{"compound": "Pt12Rh2Ir", "space_group": "No. 87", "method": "rSCAN", "remark": "doubtful: it includes the strain energy of another functional's geometry", "energy of mixing from RhPt4 and IrPt4 in the I4/m structure [meV/atom]": -1.163}